Crystal & Symmetry & measured & Functional & Energy of formation [eV per atom] \\
\hline
ordered SnSb$_{0.2}$As$_{0.8}$ & R-3m, rhombohedral & - & r2SCAN & -0.02 \\
Sr4Sn2Se9 & Pbam & - & r2SCAN+rVV10 & -1.47 \\
Ag2TaNbO6 & R3 & - & HSE06 & -2.01 \\
lithium vanadium disulfide & R3m, rhombohedral & - & PBEsol & -1.25 \\
BiCuTeSe & R3m & - & HSE06 & -0.27 \\
AlGeTe & R-3m, rhombohedral & - & r2SCAN+rVV10 & -0.33 \\
rock-salt calcium selenide & Fm-3m, cubic & formation enthalpy = -368.4 kJ/mol & r2SCAN & -2.33 \\
LiScTi2O6 & R-3 & - & PBE0 & -3.14 \\
HfNORb & Pbca, orthorhombic & - & r2SCAN & -2.03 \\
O$_9$Zr$_4$ & P1, triclinic & - & r2SCAN & -3.34 \\
Ba$_3$Ge & Cmcm, orthorhombic & - & r2SCAN+rVV10 & -0.44 \\
Mo2O5F2 & Fmm2 & - & r2SCAN & -2.26 \\
Ba$_3$LiSi$_3$Zn$_2$ & P-62m, hexagonal & - & r2SCAN+rVV10 & -0.40 \\
Ru2Rh2BeSi2 & Pnma & - & r2SCAN & -0.65 \\
quicklime & - & formation enthalpy = -635.09 kJ/mol & r2SCAN & -3.22 \\
ilmenite-type TiSnO3 & R-3 & - & r2SCANh & -2.56 \\